First-principles data

1. B2 MgAu in Pm-3m: r²SCAN mean density of states in a window of roughly ±0.4 eV centred on EF 0.264 states/eV per atom